| Compound | Space group | Case | Method | Bulk modulus B [GPa] |
|---|---|---|---|---|
| tetragonal Ba4O10Sc3 | I4/mmm | - | r²SCAN | 111 |
| Ca4Y2Mn3Al9 | P-3m1 | - | r²SCAN | 64 |
| Pd2TiTl | Fm-3m | - | r²SCAN | 151 |
| cubic Cu3KMg2O12Ru2 | Pn-3 | - | r2SCAN+U | 172 |
| triclinic Mg5Nb2O10 | P-1 | spin-paired calculation | r²SCAN | 109 |
| tetragonal CoCrErSi2 | P4/nmm | - | r²SCAN | 125 |
| monoclinic PtSi4Zr4 | P2_1/c | - | r²SCAN | 149 |
| CoNi5 | P-62m | - | r²SCAN | 225 |
| rhombohedral B6Fe6Os3ScY2 | R-3m | - | r²SCAN | 198 |
| triclinic Al8Fe4Sm | P1 | - | r²SCAN | 110 |
| full-Heusler Co2ScSn | - | - | r²SCAN | 127 |
| CuHg(SeO3)2 | P21/c | - | r²SCAN | 36 |